According to r²SCAN, monoclinic Bi2AuPd8 (space group C2/m) has an interband ε_2 averaged over 800–2500 nm of 51.